DFT-r2SCAN predicts that ScNiIr2B (space group P4/mbm, no. 127) has a ΔEf of -0.73 eV/atom.

DFT-HSE06 gives CaGeF6 (space group Pna2_1, no. 33) a ΔEf of -3.17 eV/atom.

DFT-PBE gives CoP2 (space group Pnnm, no. 58) (non-spin-polarized) a volume per atom of 13.1 A^3/atom.

r2SCAN+rVV10 gives HgSb2Se4 (space group C2/m, no. 12) a calculated VBM–CBM gap of 0.82 eV.